First-principles data

Task: estimate the RPBE result for the (100) surface of Bi5S8 (space group F-43m, No. 216) (remark: relaxed again to a volume 9% larger than its try's).
Answer: DFT (RPBE) adsorption energy for O* 1.66 eV

Q: What does HSE06 give for Ga7AlAs8 (space group F-43m, No. 216)?
A: The hole Fermi surface complexity factor (HSE06) is 2.0, the minimum effective mass of holes over all directions at the HSE06 level is 0.41 m_e, the maximum effective mass of holes over all directions with the HSE06 hybrid functional is 0.41 m_e, the minimum same-k energy spacing between the topmost valence band and the next near the valence band maximum in HSE06 is 0.00 eV, the assured valence-band Fermi surface complexity factor N_v*K* from HSE06 is 2.0 and the assured HSE06 hole DOS effective mass is 0.63 m_e.

Task: estimate the r2SCAN+rVV10 result for Ac2InTe (space group Cmcm, No. 63).
Answer: volumetric mass density 7.86 g/cc and cohesive energy 4.41 eV atom⁻¹

Task: estimate the r2SCAN result for HfPtAl (space group P-62m).
Answer: volumetric mass density 12.75 g/cc, energy above the convex hull of competing phases 9 meV/atom, cohesive energy 6.32 eV atom⁻¹ and D(E_F) 0.65 per eV per atom

Q: What does rev-vdW-DF2 give for InSiS3 (space group P-31m, No. 162)?
A: The atomic volume is 21.9 Å³/atom.

Task: estimate the r2SCAN result for Cr4Al (space group I4/m, No. 87).
Answer: formation enthalpy -0.11 eV atom⁻¹

Q: What does r2SCAN give for the (51-1) surface of Pd2Cu5 (space group C2/c, No. 15)?
A: The work function φ is 4.75 eV.

Q: What does HSE06 give for CaNb4O8 (space group Cm)?
A: The computed band gap E_g is 0.00 eV.

Q: What does r2SCAN give for the (100) surface of Sr5O4 (space group I4/m, No. 87)?
A: The surface energy is 0.53 J m-2.

Q: What does r2SCAN+rVV10 give for 1T-VSe2?
A: The exfoliation energy normalised by in-plane area is 22.93 meV/Å².

Task: estimate the r2SCAN result for the (105) surface of Fe5AlSi4 (space group P4/mmm, No. 123) (no spin).
Answer: work function φ 4.89 eV

Task: estimate the r2SCAN result for Nb6IrGa (space group Pm-3, No. 200).
Answer: atomic volume 17.1 Å³/atom

Q: What does r2SCAN give for the (211) surface of Ti2AuBe2 (space group P4/mbm, No. 127)?
A: The surface energy is 2.36 J m-2.

Task: estimate the r2SCAN result for Ag5Se3 (space group C2/m, No. 12).
Answer: volumetric mass density 7.19 g/cc, energy above the convex hull of competing phases 43 meV/atom, cohesive energy 2.82 eV atom⁻¹ and D(E_F) 0.02 per eV per atom

Task: estimate the r2SCAN result for NaAgGa2O4 (space group I-4, No. 82).
Answer: equilibrium crystal shape (ECS) elongation 1.07, Wulff shape flatness 1, relative area of the most exposed facet family in the Wulff construction 45 %, mean specific surface energy of the Wulff polyhedron 1.178 J m-2, formation energy at a particle size of 5 nm -1.569 eV atom⁻¹ and equilibrium morphology sphericity 0.95

Q: What does r2SCAN give for Cu7Be (space group P4/mmm)?
A: The volumetric mass density is 8.58 g/cc, the energy above the convex hull of competing phases is 10 meV/atom, the cohesive energy is 3.90 eV atom⁻¹ and the D(E_F) is 0.30 per eV per atom.

Q: What does r2SCAN give for La2Sn2O7 (space group Fd-3m)?
A: The volumetric mass density is 6.75 g/cc, the energy above the convex hull of competing phases is -120 meV/atom and the cohesive energy is 5.93 eV atom⁻¹.

Task: estimate the r2SCAN+rVV10 result for Ca2CdAs2 (space group Cm).
Answer: formation enthalpy -1.12 eV atom⁻¹

Task: estimate the HSE06 result for Ba2UO5 (space group C2/c, No. 15) (remark: or more).
Answer: m_e* (HSE06, heaviest direction) 50 m_e

Task: estimate the r2SCAN result for the (211) surface of B2 HfRh.
Answer: work function φ 3.80 eV

Task: estimate the r2SCAN's bands and phonons, by Fröhlich's formula result for In2Ge2O7 (space group Fd-3m, No. 227).
Answer: Fröhlich parameter max(α_e, α_h) with r²SCAN phonons 5.3

Task: estimate the r2SCAN+rVV10 result for the (101) surface of Sn3Ge (space group P-4m2).
Answer: surface energy 0.81 J m-2

Q: What does r2SCAN give for the (110) surface of BaCu3Si2 (space group Cmcm, No. 63) (slab: large)?
A: The energy of hydrogen adsorption with the regularized-restored SCAN (r²SCAN) functional is -0.62 eV, the energy of oxygen adsorption with the regularized-restored SCAN (r²SCAN) functional is -1.72 eV and the r2SCAN adsorption energy of H relative to that of O is 1.10 eV.

Task: estimate the r2SCAN result for VW2O6 (space group P42/mnm).
Answer: formation enthalpy -2.31 eV atom⁻¹